r²SCAN gives nickel at a Σ7 (321)[-111] symmetrical tilt grain boundary in face-centered cubic rhodium (solute in place of Rh, solute density per area 3.7 nm⁻²) (remark: the functionals differ on the solute's moment) a magnetic moment at the Ni solute site of 0.61 Bohr magnetons.